| Crystal | Space group | Theory | Adsorption energy of O by r2SCAN [eV] |
|---|---|---|---|
| Co5 Fe1 Ga2 (100) surface | No. 139 | DFT-r2SCAN | -0.373 |